a free-standing (111) film of 5 cation layers cut from non-polar orthorhombic (Pbcn) ZrO2 (indexed on a 5.0 × 5.6 × 5.2 Å cell, with 2 × (O replaced by NH) on each face per 48 Å² cell) was studied in one-shot HSE06 on r2SCAN+rVV10 orbitals and geometries (remark: not checked against measurements; the Pbcn crystal isn't quite a minimum; it may have no barrier to the lower form; sensitive to the arrangement of H; only metastable; the k-mesh can miss a band edge), where its electron affinity (mean of both faces) equals 1.49 eV and its calculated band gap (counting any surface states) equals 5.0 eV.